Relaxed structures from a DFT study of Te on Si's site at the perfect 60° dislocation in Si (Fd-3m)

They can include metastable forms and reference structures, such as a clean host or a free molecule. Learned potentials proposed many of the starting structures, and made any amorphous part.

The defect in the dipole's cell (Si575Te, charge +1, net moment 1 μB), relaxed in r2SCAN:
576
Lattice="18.2425 -18.9558 -1.0481 21.6862 18.9558 0.6063 0 0 15.3992" pbc="T T T"
Si 25.939 0.442 -0.265
Si 23.801 -0.402 -0.207
Si 17.627 -2.763 -0.062
Si 19.826 -16.2 0.015
Si 22.111 -15.401 0.026
Si 22.261 -5.925 0.048
Si 15.478 -3.599 0.008
Si 22.106 -3.559 -0.038
Si 24.315 -2.735 -0.019
Si 15.474 -15.436 0.078
Si 15.631 -13.084 0.142
Si 22.275 -13.034 0.074
Si 17.84 -12.252 0.094
Si 24.549 -12.272 0.113
Si 17.889 -9.892 0.11
Si 24.593 -9.877 0.109
Si 20.101 -9.087 0.084
Si 13.5 -6.836 0.149
Si 20.049 -6.723 0.051
Si 26.838 -6.655 0.12
Si 15.642 -5.953 0.089
Si 29.074 -3.325 0.124
Si 11.302 -3.18 0.145
Si 13.54 -9.155 0.179
Si 26.85 -9.08 0.167
Si 29.091 -5.774 0.182
Si 11.34 -9.887 0.348
Si 10.895 -0.932 0.333
Si 31.511 -2.691 0.357
Si 32.182 -0.393 0.387
Si 9.13 -6.142 0.486
Si 38.807 -0.429 0.518
Si 6.915 -6.781 0.607
Si 9.147 -3.856 0.591
Si 34.46 0.401 0.556
Si 34.93 2.733 0.733
Si 4.994 -2.745 0.759
Si 28.761 1.01 0.786
Si 30.773 3.826 0.878
Si 33.023 6.76 0.886
Si 5.439 -0.41 0.974
Si 7.713 0.31 1.042
Si 1.154 0.413 0.978
Si 30.807 6.121 1.008
Si 8.402 2.62 1.136
Si 28.597 9.869 1.142
Si 28.597 3.217 1.287
Si 10.843 3.289 1.342
Si 10.842 5.742 1.296
Si 26.436 6.82 1.324
Si 13.088 9.058 1.314
Si 26.398 9.139 1.304
Si 24.304 13.069 1.35
Si 24.457 3.582 1.447
Si 17.677 5.91 1.428
Si 24.295 5.935 1.381
Si 13.095 6.632 1.358
Si 19.888 6.708 1.424
Si 19.838 9.07 1.399
Si 15.345 9.857 1.375
Si 22.048 9.877 1.373
Si 22.099 12.236 1.397
Si 15.395 12.252 1.377
Si 17.67 13.014 1.416
Si 24.461 15.42 1.422
Si 15.621 2.723 1.491
Si 22.306 2.748 1.526
Si 17.829 3.545 1.507
Si 17.842 15.381 1.467
Si 20.126 16.185 1.48
Si 13.976 -0.459 1.674
Si 20.537 -0.415 1.717
Si 27.134 -0.324 1.692
Si 16.114 0.387 1.659
Si 22.713 0.406 1.719
Si 18.756 -3.57 1.878
Si 25.547 -3.497 1.94
Si 14.378 -2.809 1.927
Si 20.94 -2.762 1.865
Si 16.526 -16.238 1.976
Si 18.762 -15.397 1.95
Si 18.932 -13.037 2.006
Si 21.171 -12.236 2
Si 21.222 -9.869 2.008
Si 16.794 -9.103 2.041
Si 23.46 -9.079 2.024
Si 16.737 -6.748 2.014
Si 23.422 -6.699 1.985
Si 18.922 -5.931 1.968
Si 25.658 -5.883 2.023
Si 12.366 -3.909 2.049
Si 27.797 -2.615 1.994
Si 14.572 -12.272 2.078
Si 14.607 -9.932 2.101
Si 27.975 -9.922 2.111
Si 30.232 -6.622 2.136
Si 12.437 -6.191 2.126
Si 10.238 -9.164 2.309
Si 32.523 -5.889 2.252
Si 32.658 -3.501 2.294
Si 10.232 -6.863 2.37
Si 35.003 -2.773 2.355
Si 35.521 -0.445 2.444
Si 37.785 0.379 2.457
Te 30.933 0.582 2.479
Si 5.866 -5.961 2.554
Si 8.128 -2.951 2.55
Si 5.941 -3.635 2.652
Si 33.969 3.59 2.698
Si 10.848 -0.9 2.778
Si 31.722 3.058 2.812
Si 34.045 5.934 2.789
Si 2.195 -0.397 2.904
Si 4.482 0.407 2.942
Si 8.571 -0.669 2.962
Si 4.956 2.744 2.999
Si 29.714 6.829 2.979
Si 29.698 9.133 3.038
Si 7.302 3.465 3.063
Si 7.421 5.856 3.095
Si 27.55 6.046 3.229
Si 9.71 6.598 3.198
Si 11.964 9.899 3.221
Si 25.308 9.938 3.221
Si 12.149 2.623 3.321
Si 14.286 5.875 3.303
Si 16.52 6.689 3.341
Si 23.19 6.726 3.306
Si 16.484 9.068 3.309
Si 23.138 9.081 3.289
Si 18.722 9.856 3.324
Si 18.777 12.224 3.339
Si 25.346 12.264 3.26
Si 21.017 13.027 3.333
Si 25.55 2.795 3.392
Si 14.395 3.492 3.38
Si 21.173 3.557 3.433
Si 27.638 3.717 3.351
Si 21.006 5.916 3.354
Si 21.195 15.388 3.395
Si 23.437 16.222 3.375
Si 12.691 0.305 3.502
Si 18.991 2.746 3.452
Si 17.221 -0.425 3.625
Si 19.384 0.4 3.613
Si 26.098 0.491 3.642
Si 23.928 -0.391 3.664
Si 22.11 -3.554 3.81
Si 17.636 -2.767 3.794
Si 24.327 -2.738 3.832
Si 19.825 -16.195 3.866
Si 15.494 -15.424 3.916
Si 22.108 -15.393 3.875
Si 22.275 -13.027 3.923
Si 17.849 -12.247 3.941
Si 20.105 -9.083 3.932
Si 20.052 -6.718 3.897
Si 15.643 -5.957 3.944
Si 22.266 -5.921 3.896
Si 15.49 -3.602 3.852
Si 11.223 -3 3.858
Si 15.641 -13.071 3.983
Si 24.549 -12.264 3.96
Si 17.893 -9.888 3.959
Si 24.596 -9.871 3.957
Si 26.854 -9.073 4.016
Si 26.846 -6.645 3.97
Si 29.103 -5.759 4.033
Si 29.097 -3.301 3.986
Si 13.547 -9.182 4.06
Si 13.515 -6.871 4.053
Si 11.341 -9.9 4.203
Si 31.559 -2.664 4.228
Si 9.139 -6.097 4.322
Si 6.924 -6.754 4.447
Si 9.138 -3.798 4.414
Si 38.812 -0.432 4.378
Si 34.572 0.406 4.398
Si 32.348 -0.4 4.486
Si 5.019 -2.746 4.625
Si 34.959 2.745 4.598
Si 1.139 0.42 4.823
Si 30.782 3.816 4.839
Si 33.019 6.747 4.751
Si 5.54 -0.422 4.863
Si 30.799 6.115 4.877
Si 7.883 0.29 4.979
Si 8.435 2.626 4.996
Si 28.6 9.893 4.985
Si 26.423 6.858 5.117
Si 26.394 9.17 5.12
Si 10.858 3.297 5.2
Si 10.848 5.747 5.15
Si 24.295 5.943 5.226
Si 13.098 6.634 5.209
Si 13.09 9.059 5.166
Si 19.837 9.07 5.249
Si 15.346 9.855 5.226
Si 22.048 9.877 5.222
Si 15.398 12.247 5.232
Si 22.101 12.238 5.248
Si 24.309 13.068 5.209
Si 15.609 2.723 5.337
Si 28.704 2.969 5.309
Si 24.443 3.587 5.308
Si 17.672 5.906 5.279
Si 19.884 6.706 5.276
Si 17.671 13.01 5.268
Si 17.846 15.375 5.325
Si 24.476 15.421 5.284
Si 20.125 16.184 5.331
Si 22.297 2.752 5.37
Si 17.824 3.539 5.356
Si 13.842 -0.504 5.496
Si 20.55 -0.415 5.546
Si 16.008 0.375 5.492
Si 22.714 0.41 5.531
Si 27.256 -0.32 5.644
Si 18.762 -3.571 5.731
Si 20.944 -2.761 5.714
Si 16.525 -16.23 5.831
Si 18.763 -15.397 5.805
Si 23.419 -6.704 5.835
Si 18.933 -5.929 5.819
Si 12.294 -3.738 5.811
Si 25.541 -3.509 5.791
Si 14.38 -2.812 5.764
Si 18.932 -13.038 5.859
Si 14.603 -12.271 5.932
Si 21.171 -12.238 5.852
Si 21.22 -9.87 5.859
Si 16.805 -9.093 5.891
Si 23.459 -9.084 5.874
Si 16.749 -6.74 5.865
Si 12.389 -6.063 5.942
Si 25.654 -5.891 5.874
Si 27.79 -2.638 5.854
Si 14.634 -9.946 5.961
Si 27.976 -9.918 5.961
Si 30.235 -6.618 5.988
Si 32.527 -5.891 6.106
Si 10.241 -9.143 6.151
Si 10.223 -6.84 6.209
Si 32.669 -3.504 6.162
Si 35.011 -2.768 6.211
Si 35.548 -0.442 6.324
Si 37.808 0.385 6.327
Si 31.407 0.661 6.309
Si 5.883 -5.955 6.409
Si 8.188 -2.95 6.423
Si 29.112 0.869 6.381
Si 5.984 -3.626 6.516
Si 34.018 3.633 6.559
Si 34.082 5.958 6.643
Si 2.174 -0.392 6.735
Si 31.835 2.947 6.669
Si 4.443 0.418 6.751
Si 4.954 2.749 6.84
Si 29.701 6.863 6.828
Si 8.77 -0.726 6.92
Si 7.301 3.48 6.903
Si 7.42 5.867 6.94
Si 29.7 9.161 6.881
Si 27.499 6.176 7.043
Si 9.71 6.604 7.046
Si 27.561 3.892 7.108
Si 23.141 9.086 7.139
Si 11.965 9.902 7.071
Si 25.323 9.919 7.075
Si 25.362 12.255 7.112
Si 12.151 2.592 7.18
Si 25.55 2.794 7.234
Si 14.392 3.482 7.233
Si 14.282 5.867 7.155
Si 21.011 5.916 7.203
Si 16.516 6.684 7.191
Si 23.195 6.732 7.155
Si 16.482 9.063 7.159
Si 18.719 9.854 7.174
Si 18.775 12.221 7.191
Si 21.012 13.025 7.183
Si 21.188 15.385 7.245
Si 23.423 16.227 7.218
Si 18.99 2.746 7.3
Si 21.173 3.556 7.284
Si 17.216 -0.421 7.438
Si 12.752 0.278 7.424
Si 19.391 0.399 7.439
Si 23.821 -0.403 7.497
Si 25.961 0.445 7.467
Si 17.627 -2.762 7.636
Si 19.831 -16.199 7.72
Si 22.114 -15.401 7.729
Si 22.262 -5.925 7.747
Si 15.478 -3.597 7.707
Si 22.106 -3.56 7.661
Si 24.314 -2.738 7.678
Si 15.494 -15.429 7.78
Si 15.643 -13.078 7.844
Si 22.277 -13.032 7.775
Si 24.551 -12.27 7.814
Si 17.848 -12.247 7.794
Si 17.893 -9.888 7.81
Si 24.596 -9.875 7.809
Si 20.104 -9.084 7.784
Si 13.502 -6.831 7.848
Si 20.051 -6.722 7.75
Si 26.844 -6.65 7.821
Si 15.643 -5.949 7.788
Si 29.099 -3.308 7.836
Si 11.301 -3.178 7.844
Si 13.543 -9.148 7.879
Si 26.852 -9.076 7.867
Si 29.098 -5.762 7.885
Si 11.344 -9.875 8.047
Si 10.893 -0.931 8.032
Si 31.542 -2.638 8.066
Si 9.13 -6.14 8.184
Si 38.833 -0.433 8.246
Si 32.246 -0.333 8.215
Si 34.52 0.398 8.247
Si 6.914 -6.776 8.306
Si 9.146 -3.855 8.29
Si 34.964 2.733 8.448
Si 4.993 -2.745 8.46
Si 30.796 3.853 8.609
Si 33.028 6.775 8.588
Si 5.435 -0.41 8.675
Si 7.711 0.31 8.742
Si 1.17 0.411 8.692
Si 30.812 6.138 8.706
Si 29.048 0.913 8.84
Si 8.401 2.619 8.835
Si 28.594 9.875 8.843
Si 28.638 3.164 9
Si 10.842 3.288 9.041
Si 10.842 5.742 8.996
Si 26.424 6.837 9.009
Si 13.09 9.056 9.015
Si 26.392 9.151 8.994
Si 24.303 13.073 9.047
Si 24.442 3.586 9.149
Si 17.676 5.91 9.127
Si 24.289 5.94 9.079
Si 13.095 6.631 9.058
Si 19.886 6.709 9.122
Si 19.837 9.072 9.098
Si 15.348 9.851 9.078
Si 22.047 9.879 9.07
Si 15.4 12.243 9.085
Si 22.098 12.238 9.096
Si 17.673 13.01 9.122
Si 24.46 15.423 9.122
Si 15.62 2.724 9.19
Si 22.296 2.749 9.223
Si 17.828 3.545 9.205
Si 17.849 15.377 9.182
Si 20.133 16.184 9.188
Si 13.975 -0.458 9.372
Si 20.526 -0.416 9.409
Si 27.178 -0.3 9.412
Si 16.113 0.387 9.356
Si 22.698 0.406 9.405
Si 18.755 -3.57 9.577
Si 25.54 -3.5 9.636
Si 14.378 -2.808 9.626
Si 20.938 -2.762 9.562
Si 16.528 -16.239 9.683
Si 18.763 -15.398 9.655
Si 18.932 -13.038 9.709
Si 21.171 -12.237 9.701
Si 21.221 -9.87 9.708
Si 16.798 -9.097 9.74
Si 23.459 -9.081 9.723
Si 16.739 -6.744 9.714
Si 23.42 -6.702 9.684
Si 18.923 -5.929 9.667
Si 25.654 -5.885 9.72
Si 12.366 -3.906 9.748
Si 27.782 -2.611 9.688
Si 14.579 -12.26 9.774
Si 14.614 -9.924 9.8
Si 27.975 -9.924 9.81
Si 30.232 -6.626 9.834
Si 12.438 -6.188 9.825
Si 10.238 -9.158 10.009
Si 32.521 -5.889 9.951
Si 32.645 -3.502 9.994
Si 31.156 0.714 10.005
Si 10.232 -6.859 10.07
Si 34.992 -2.766 10.058
Si 35.512 -0.436 10.164
Si 37.78 0.38 10.173
Si 5.867 -5.961 10.256
Si 8.129 -2.951 10.25
Si 5.942 -3.635 10.353
Si 33.958 3.616 10.381
Si 10.848 -0.899 10.477
Si 31.753 2.94 10.471
Si 34.06 5.947 10.482
Si 2.2 -0.399 10.618
Si 4.486 0.406 10.649
Si 8.571 -0.669 10.662
Si 4.956 2.743 10.702
Si 29.713 6.838 10.675
Si 29.698 9.14 10.737
Si 7.302 3.465 10.764
Si 7.421 5.856 10.795
Si 27.535 6.083 10.911
Si 9.71 6.597 10.898
Si 11.964 9.897 10.92
Si 25.304 9.946 10.916
Si 12.149 2.623 11.021
Si 27.61 3.766 10.995
Si 14.287 5.874 11.003
Si 16.522 6.686 11.042
Si 23.185 6.733 11.003
Si 16.486 9.064 11.011
Si 23.135 9.086 10.988
Si 18.723 9.854 11.026
Si 18.78 12.222 11.043
Si 25.345 12.269 10.957
Si 21.019 13.025 11.036
Si 25.542 2.8 11.085
Si 14.396 3.491 11.08
Si 21.167 3.561 11.131
Si 21.003 5.918 11.052
Si 21.198 15.385 11.102
Si 23.44 16.22 11.08
Si 12.692 0.305 11.202
Si 18.987 2.747 11.152
Si 17.218 -0.425 11.324
Si 23.891 -0.396 11.349
Si 19.379 0.4 11.309
Si 26.047 0.48 11.313
Si 22.104 -3.558 11.509
Si 17.636 -2.767 11.493
Si 24.317 -2.74 11.527
Si 19.822 -16.197 11.571
Si 15.467 -15.432 11.612
Si 22.106 -15.395 11.578
Si 22.272 -13.029 11.624
Si 17.841 -12.252 11.641
Si 20.101 -9.086 11.632
Si 20.049 -6.722 11.597
Si 15.643 -5.956 11.644
Si 22.261 -5.925 11.595
Si 15.49 -3.602 11.552
Si 11.224 -2.999 11.558
Si 15.631 -13.078 11.679
Si 24.546 -12.268 11.661
Si 17.889 -9.891 11.658
Si 24.593 -9.875 11.657
Si 26.849 -9.078 11.715
Si 26.838 -6.654 11.668
Si 29.09 -5.77 11.727
Si 29.078 -3.321 11.668
Si 13.547 -9.18 11.758
Si 13.515 -6.87 11.752
Si 11.341 -9.898 11.901
Si 31.501 -2.647 11.896
Si 32.061 -0.312 11.933
Si 9.14 -6.096 12.023
Si 34.401 0.408 12.045
Si 6.926 -6.755 12.149
Si 9.139 -3.798 12.115
Si 38.798 -0.432 12.09
Si 5.021 -2.747 12.327
Si 34.924 2.731 12.27
Si 33.018 6.751 12.44
Si 1.131 0.419 12.533
Si 30.798 3.805 12.464
Si 5.545 -0.423 12.566
Si 30.804 6.1 12.562
Si 7.887 0.289 12.68
Si 8.437 2.625 12.696
Si 28.601 9.892 12.687
Si 10.848 5.746 12.85
Si 26.412 6.88 12.805
Si 26.39 9.185 12.817
Si 28.679 3.058 12.929
Si 10.859 3.296 12.9
Si 24.29 5.951 12.921
Si 13.099 6.633 12.909
Si 13.09 9.057 12.864
Si 15.346 9.854 12.926
Si 22.05 9.876 12.924
Si 15.397 12.246 12.928
Si 24.311 13.064 12.912
Si 15.61 2.723 13.038
Si 24.437 3.598 12.998
Si 17.674 5.905 12.981
Si 19.886 6.704 12.978
Si 19.839 9.068 12.951
Si 22.103 12.235 12.95
Si 17.669 13.011 12.969
Si 17.838 15.377 13.023
Si 24.48 15.417 12.987
Si 20.12 16.182 13.034
Si 22.293 2.757 13.066
Si 17.825 3.538 13.059
Si 13.844 -0.504 13.196
Si 20.54 -0.415 13.244
Si 16.009 0.375 13.194
Si 22.699 0.414 13.226
Si 27.168 -0.358 13.279
Si 18.761 -3.573 13.432
Si 20.943 -2.761 13.414
Si 16.5 -16.235 13.524
Si 18.747 -15.403 13.504
Si 23.412 -6.709 13.535
Si 18.931 -5.931 13.519
Si 12.294 -3.739 13.512
Si 25.527 -3.517 13.488
Si 14.38 -2.812 13.464
Si 27.773 -2.653 13.533
Si 18.923 -13.043 13.558
Si 14.591 -12.279 13.629
Si 21.164 -12.242 13.552
Si 21.215 -9.874 13.559
Si 16.801 -9.098 13.591
Si 23.454 -9.088 13.574
Si 16.747 -6.743 13.565
Si 12.39 -6.064 13.642
Si 25.647 -5.898 13.573
Si 14.629 -9.952 13.66
Si 27.975 -9.919 13.659
Si 30.228 -6.621 13.681
Si 32.518 -5.884 13.795
Si 32.642 -3.494 13.822
Si 28.999 0.92 13.849
Si 10.243 -9.145 13.85
Si 10.224 -6.842 13.91
Si 34.984 -2.764 13.901
Si 31.293 0.668 13.918
Si 35.431 -0.424 13.978
Si 37.733 0.384 14.012
Si 5.885 -5.957 14.111
Si 8.19 -2.951 14.124
Si 5.987 -3.628 14.217
Si 33.986 3.62 14.235
Si 31.796 2.933 14.329
Si 34.069 5.947 14.333
Si 2.177 -0.395 14.435
Si 4.445 0.417 14.451
Si 4.955 2.748 14.541
Si 29.706 6.849 14.517
Si 8.773 -0.727 14.62
Si 7.302 3.48 14.603
Si 7.42 5.866 14.64
Si 29.704 9.151 14.581
Si 27.49 6.206 14.73
Si 9.709 6.603 14.746
Si 27.545 3.93 14.769
Si 23.143 9.084 14.841
Si 11.964 9.901 14.769
Si 25.326 9.914 14.782
Si 25.365 12.25 14.817
Si 12.152 2.592 14.88
Si 25.548 2.8 14.915
Si 14.392 3.482 14.934
Si 14.283 5.867 14.856
Si 21.014 5.915 14.905
Si 16.517 6.684 14.892
Si 23.198 6.731 14.857
Si 16.482 9.064 14.859
Si 18.72 9.853 14.875
Si 18.775 12.22 14.889
Si 21.013 13.023 14.883
Si 21.189 15.382 14.943
Si 23.424 16.224 14.918
Si 18.994 2.745 15.003
Si 21.177 3.555 14.986
Si 17.219 -0.421 15.141
Si 12.754 0.278 15.125
Si 19.394 0.398 15.144
